compound, method, remark, energy change on exchange with a surface atom [eV]
iridium adatom on niobium (100), r2SCAN+rVV10, -, 0.573
yttrium adatom on platinum (100), r2SCAN+rVV10, -, -0.169
single cobalt adatom on Ru(0001) whose surface layer is a quarter Ge, DFT-PBEsol, the added element's arrangement is assumed, -1.331
a single Co adatom on Cu(100) with Cr in a quarter of its top layer, DFT-PBEsol, the added element's arrangement is assumed, -0.244
single cobalt adatom on Al(111) whose surface layer is a quarter Mg, r2SCAN+rVV10, "the adatom is metastable, as it's lower once it enters or rearranges the surface; functionals disagree on its spin; the added element's arrangement is assumed", -1.197
titanium adatom on rhodium (100), r2SCAN+rVV10, the program warned about an electronic state, -0.012